Q: What does MS-B86bl give for Cd$_{2}$HgMgS$_{4}$ (Pmm2, no. 25)?
A: The formation energy from the elements is -0.66 eV atom⁻¹.

Task: estimate the DFT (PBEsol) result for BaPdGa (P4/nmm, no. 129).
Answer: formation energy from the elements -0.61 eV atom⁻¹

Task: estimate the PET-OMAD-S (machine-learned potential) result for In$_{3}$P$_{2}$Sb (I-4m2, no. 119) (at 3 gigapascals).
Answer: V/N 26.9 Å³/atom

Q: What does DFT (PBEsol) give for InGa$_{3}$Sb$_{4}$ (P3m1, no. 156)?
A: The minimum optical phonon frequency ω$_{min}$ at the Γ point (imaginary modes negative) is 29.09 cm⁻¹, the κ$_{l}$,avg (300 K) is 10.33 W/m-K, the phonon thermal conductivity κ$_{ph}$ in the plane normal to c at room temperature is 11.37 W/m-K and the direction-averaged lattice contribution to the thermal conductivity at room temperature with every element isotopically pure is 10.46 W/m-K.

Q: What does DFT-LDA give for RbLi2YCl6 (R-3) (at 2 GPa)?
A: The calculated band-gap energy is 5.00 eV.

Task: estimate the PET-MAD-S 1.6 (machine-learned potential) result for InSnI$_{3}$ (C2/m, no. 12).
Answer: Hill-averaged shear modulus G$_{H}$ 5.79 GPa, E$_{VRH}$ 14.54 GPa, Poisson's ratio ν$_{H}$ in the Hill approximation 0.256, isotropic aggregate V$_{P}$ 1.905 km/s, aggregate shear-wave velocity V$_{S}$ 1.092 km/s and Debye temperature derived from elastic moduli 103.9 K

Task: estimate the r2SCAN meta-GGA result for BeZnS$_{2}$ (Pmn2$_{1}$, no. 31).
Answer: directionally averaged hole effective mass (harmonic mean) 0.734 m_0 and maximum zone-centre vibrational frequency of the computational cell 583.7 cm⁻¹

Q: What does r2SCAN meta-GGA give for rhombohedral Cu₃K₂P₂Rb (R3̄m, rhombohedral)?
A: The formation energy from the elements is -0.42 eV atom⁻¹.

Q: What does PET-OMat-S (machine-learned potential) give for ScRuCo$_{2}$C (P4/mmm, no. 123) ((001) in-plane biaxial strain of +2%)?
A: The minimum optical phonon frequency ω$_{min}$ at the Γ point (imaginary modes negative) is 138.1 cm⁻¹.

Task: estimate the DFT (PBEsol) result for K$_{2}$TeO$_{4}$ (I4/mmm, no. 139).
Answer: directionally averaged hole effective mass (harmonic mean) 2.148 m_0, Hill-averaged shear modulus G$_{H}$ 41.35 GPa, E$_{VRH}$ 103.6 GPa, elastic constant C$_{11}$ 204.6 GPa, elastic constant C$_{12}$ 20.92 GPa and elastic constant C$_{13}$ 26.10 GPa

Task: estimate the TM result for CaAgCu (P4/nmm) (on the lattice of CaMgCu).
Answer: DOS near E$_{F}$ (about ±0.2 eV) 0.484 states/eV per atom

Q: What does DFT (PBEsol) give for Ca$_{3}$PCl$_{3}$ (Cmmm, no. 65)?
A: The static k value is 10.3.

Task: estimate the PET-MAD-S 1.6 (machine-learned potential) result for ZnCd$_{3}$Se$_{2}$Te$_{2}$ (Amm2, no. 38) (remark: without LO-TO splitting).
Answer: highest Γ-point phonon frequency 178 cm⁻¹

Q: What does EAM (force field) give for Ni$_{2}$AuCu$_{3}$ (P4/mmm, no. 123) (remark: doubtful: it relaxed to a cell whose proportions differ from the given one's by over 8%)?
A: The minimum optical phonon frequency ω$_{min}$ at the Γ point (imaginary modes negative) is 89.33 cm⁻¹.

Task: estimate the PET-OMat-S (machine-learned potential) result for Cr$_{7}$Ge (Pm-3, no. 200) ((001) in-plane biaxial strain of +0.5%).
Answer: E$_{strained}$ − E$_{unstrained}$ 0.709 meV per atom and ⟨σ$_{∥}$⟩ (tension positive) 1.970 GPa

Q: What does HSEsol give for InGa6As5Sb2 (Imm2) (at 4.5 GPa)?
A: The calculated smallest direct gap is 0.838 eV.

Q: What does r²SCAN+rVV10 give for ZrTiSi$_{2}$ (Pmn2$_{1}$, no. 31)?
A: The formation energy from the elements is -0.89 eV atom⁻¹.

Q: What does r2SCAN meta-GGA give for CuGa$_{2}$AsSe$_{2}$ (I-4m2, no. 119)?
A: The V/N is 22.2 Å³/atom.

Q: What does r2SCAN meta-GGA give for K$_{2}$NaBi (F-43m, no. 216)?
A: The electron effective mass m* is 0.08 m_0.

Q: What does LDA (VWN) give for ZrTiTe$_{4}$ (C2/m, no. 12) (at 1 gigapascals)?
A: The calculated band-gap energy is 0.00 eV.

Task: estimate the DFT (PBEsol) result for Ga3AlPN3 (Pm) (-1.6% uniaxial strain along [100]).
Answer: V/N 12.9 Å³/atom

Task: estimate the r2SCAN meta-GGA result for KAgO$_{2}$ (Pmmm, no. 47).
Answer: calculated smallest direct gap 1.396 eV

Task: estimate the r2SCAN meta-GGA result for MnIr$_{2}$ (Cmmm, no. 65).
Answer: DOS near E$_{F}$ (about ±0.2 eV) 0.935 states/eV per atom, spin polarisation of the electronic states near the Fermi level 55.04 % and highest spin moment of any atom 3.458 μB

Q: What does r²SCAN+D4 give for Sr$_{2}$AgAuO$_{4}$ (C2/m, no. 12) (remark: doubtful)?
A: The static k value is 16.1.

Task: estimate the r²SCAN0 result for M'-GdTaO$_{4}$ (+2% biaxial strain in (001), no Poisson relaxation).
Answer: highest spin moment of any atom 6.963 μB, E$_{strained}$ − E$_{unstrained}$ 10.72 meV per atom and ⟨σ$_{∥}$⟩ (tension positive) 6.477 GPa

Task: estimate the PET-OMAD-S (machine-learned potential) result for TaTiW$_{2}$ (Fm-3m, no. 225).
Answer: isotropic aggregate V$_{P}$ 4.120 km/s, aggregate shear-wave velocity V$_{S}$ 1.649 km/s and Debye temperature derived from elastic moduli 220.5 K

Task: estimate the r²SCAN+rVV10 result for BaNiSi$_{2}$ (R3m, no. 160).
Answer: V/N 20.5 Å³/atom

Task: estimate the DFT (PBEsol) result for Ga$_{4}$NAs$_{3}$ (Cm, no. 8).
Answer: V/N 19.4 Å³/atom

Q: What does HSEsol+SOC give for Zn$_{6}$S$_{3}$Se$_{2}$Te (P3m1, no. 156) ((0001) in-plane biaxial strain of +1.5%) (remark: without LO-TO splitting)?
A: The highest Γ-point phonon frequency is 335 cm⁻¹.

Q: What does TM give for ScPtZn (I4mm, no. 107)?
A: The V/N is 16.3 Å³/atom.

Q: What does MS0 give for orthorhombic GeN₄SiZr (Imma, orthorhombic)?
A: The electron effective mass m* is 0.37 m_0.

Q: What does PET-OMat-S (machine-learned potential) give for stannite Cu$_{2}$ZnSnS$_{4}$ (uniaxial strain ∥ [100]: +0.75%)?
A: The E$_{strained}$ − E$_{unstrained}$ is 0.182 meV per atom and the uniaxial stress (+ tensile, − compressive) is 0.376 GPa.